Simulation summary

Aurivillius-phase SBT (space group Cmc21), Ir dopant on a Ta site / r²SCAN / closest iridium–oxygen distance, charge state +4 1.82 Å / distance of the Ir atom from the lattice site, charge +4 0.08 Å / closest iridium–oxygen distance, charge state +3 1.82 Å / distance of the Ir atom from the lattice site, charge +3 0.09 Å / closest iridium–oxygen distance, charge state +2 1.84 Å / distance of the Ir atom from the lattice site, charge +2 0.09 Å